compound, symmetry, case, functional, "1D u_rms (Sn, 298 K, PBEsol) [angstrom]"
tetragonal Li4Hf16Pd17Sn17, "I-4, tetragonal", element: Sn, "PBEsol, harmonic", 0.070